Computed values

dissociation of adsorbed cyclo[CH2CH2CH2CH2CH] into cyclo[CH2CH2CH2CHCH]* and H* on Ru(10-11) by r2SCAN+rVV10//rev-vdW-DF2 (remark: not checked against measurements) => reaction energy relative to isolated adsorbed species, without coadsorbate interactions -0.68 eV
Al(CH3)2(a) → Al(CH3)(a) + CH3(a) on the molybdenum (110) surface by rev-vdW-DF2 (remark: this method puts whole depositions too far uphill) => reaction energy relative to isolated adsorbed species, without coadsorbate interactions -0.70 eV
a-SiN:H with 20 at.% H (Si44N62H26 model), reaction Si-H + H2S → Si-SH + H2 of one molecule with one Si-H bond, lowest value found among bonds of this type by r2SCAN on r2SCAN+rVV10 geometries (remark: the same calculation in r2SCAN+rVV10 missed its lab check on reaction energies; the glass is a bond-switching model) => E(reacted glass) + E(gas-phase by-product) − E(pristine glass) − E(gas-phase reactant) -0.69 eV
OH-terminated α-cristobalite SiO2(101) with 4.9 OH nm⁻² as single silanols, reaction O-InMe2* + H → O-InMe(CH2)* + H2 (hydrogen abstraction by a radical; following O-H* + InMe3 → O-InMe2* + CH4; the grafted In is bonded to one O and one OH of the surface), 1.63 nm² surface cell by HSE06-D3(BJ)//r2SCAN+rVV10 (remark: not checked against measurements) => reaction energy with reactants and products at infinite separation 0.08 eV, energy of the adsorbed products relative to the separated reactants, prior to desorption -0.01 eV, energy required to desorb the gaseous product 0.09 eV
dissociation of adsorbed CH3CHCHC into CH2CHCHC* and H* on Si-terminated CoSi2(111) by rev-vdW-DF2 (remark: not checked against measurements) => reaction energy relative to isolated adsorbed species, without coadsorbate interactions 0.33 eV
reaction chain-C6* → 2 CCC* on Si-terminated IrSi(011) (axes b < a < c), chain-C6: a chain of bare carbon atoms by rev-vdW-DF2 (remark: not checked against measurements) => reaction energy relative to isolated adsorbed species, without coadsorbate interactions 0.65 eV
Si(100)-(2×1):H with one H per dimer atom, etch step F2(g) → F (on a further Si) + F (on the site's own Sn and its neighbour Si), with the surface's Sn-Si parted (the first reaction of F2 near the Sn-Si back bond of (*Si)2(*SiH)SnH; Sn in place of the reacting Si atom), 1.18 nm² supercell by rev-vdW-DF2//r2SCAN+rVV10 (remark: not checked against measurements) => ΔE_rxn from isolated reactants to product -5.89 eV
Ni(CH2CCH2)* → Ni* + CH2CCH2* on the Si-terminated (111) surface of NiSi2 by r2SCAN+rVV10//rev-vdW-DF2 (remark: this method puts whole depositions too far uphill) => reaction energy relative to isolated adsorbed species, without coadsorbate interactions -0.42 eV